First-principles data

With r²SCAN+U+rVV10, we obtain for MnC2O4·2H2O (C2/c) a minimum hydrogen–oxygen bond distance d_min of 0.98 angstrom, a minimum carbon–oxygen bond distance d_min of 1.25 angstrom and a minimum manganese–oxygen bond distance d_min of 2.17 angstrom.

Calculations on triclinic C13H9ClN2O2S (P-1, No. 2) with r²SCAN+rVV10 yield a minimum hydrogen–nitrogen bond distance d_min of 1.02 angstrom, a minimum carbon–hydrogen bond distance d_min of 1.08 angstrom, a minimum carbon–nitrogen bond distance d_min of 1.32 angstrom, a shortest C–C bond length of 1.38 angstrom, a minimum oxygen–sulfur bond distance d_min of 1.44 angstrom and a minimum carbon–chlorine bond distance d_min of 1.74 angstrom.

With DFT-r2SCAN, we obtain for Y2Co2Zn (P4/mbm) a shortest Co–Co bond length of 2.22 angstrom, a minimum cobalt–zinc bond distance d_min of 2.76 angstrom and a minimum yttrium–cobalt bond distance d_min of 2.83 angstrom.

Calculations on Nb4AuC2Sb (P-6m2) with DFT-r2SCAN yield a minimum niobium–carbon bond distance d_min of 2.19 angstrom, a minimum niobium–gold bond distance d_min of 2.89 angstrom and a minimum niobium–antimony bond distance d_min of 2.89 angstrom.

Calculations on triclinic RbNTeO3F4 (P-1, No. 2) with DFT-r2SCAN yield a minimum nitrogen–oxygen bond distance d_min of 1.23 angstrom, a minimum tellurium–fluorine bond distance d_min of 1.89 angstrom and a minimum rubidium–fluorine bond distance d_min of 2.79 angstrom.

Calculations on monoclinic Na2MgZrTe4 (P2/m, No. 10) with r²SCAN+rVV10 yield a minimum zirconium–tellurium bond distance d_min of 2.92 angstrom, a minimum magnesium–tellurium bond distance d_min of 2.94 angstrom and a minimum sodium–tellurium bond distance d_min of 3.14 angstrom.

With DFT-r2SCAN, we obtain for hexagonal BaPd3Ag2 (P6/mmm, No. 191) a minimum palladium–silver bond distance d_min of 2.75 angstrom and a minimum barium–silver bond distance d_min of 3.27 angstrom.

With r²SCAN+rVV10, we obtain for rhombohedral Rb3Bi3SnS8 (R-3m, No. 166) a minimum tin–sulfur bond distance d_min of 2.60 angstrom, a minimum bismuth–sulfur bond distance d_min of 2.82 angstrom and a minimum rubidium–sulfur bond distance d_min of 3.29 angstrom.

Calculations on tetragonal Ta6ReTc (I4/mmm, No. 139) with DFT-r2SCAN yield a minimum tantalum–rhenium bond distance d_min of 2.76 angstrom, a minimum tantalum–technetium bond distance d_min of 2.76 angstrom and a shortest Ta–Ta bond length of 2.85 angstrom.

With r²SCAN+rVV10, we obtain for monoclinic HoSbBr6 (C2, No. 5) a minimum holmium–bromine bond distance d_min of 2.78 angstrom and a minimum antimony–bromine bond distance d_min of 2.81 angstrom.

Calculations on monoclinic Rb2UNp2Te6 (C2/m, No. 12) with r²SCAN+rVV10 yield a minimum uranium–tellurium bond distance d_min of 3.08 angstrom, a minimum neptunium–tellurium bond distance d_min of 3.13 angstrom and a minimum rubidium–tellurium bond distance d_min of 3.64 angstrom.

Calculations on tetragonal Sc2P (P4/nmm, No. 129) with DFT-r2SCAN yield a minimum scandium–phosphorus bond distance d_min of 2.68 angstrom and a shortest Sc–Sc bond length of 2.76 angstrom.

Calculations on orthorhombic RbLiNpS3 (Cmcm, No. 63) with r²SCAN+rVV10 yield a minimum lithium–sulfur bond distance d_min of 2.38 angstrom, a minimum neptunium–sulfur bond distance d_min of 2.71 angstrom and a minimum rubidium–sulfur bond distance d_min of 3.34 angstrom.

Calculations on PbO2 (P21/m) with r²SCAN+rVV10 yield a shortest O–O bond length of 1.21 angstrom and a minimum lead–oxygen bond distance d_min of 2.18 angstrom.

Calculations on monoclinic K2Ho2US6 (C2/m, No. 12) with r²SCAN+rVV10 yield a minimum uranium–sulfur bond distance d_min of 2.71 angstrom, a minimum holmium–sulfur bond distance d_min of 2.72 angstrom and a minimum potassium–sulfur bond distance d_min of 3.19 angstrom.

With DFT-r2SCAN, we obtain for rhombohedral Fr5Rb3F8 (R-3m, No. 166) a minimum rubidium–fluorine bond distance d_min of 2.89 angstrom and a minimum francium–fluorine bond distance d_min of 2.99 angstrom.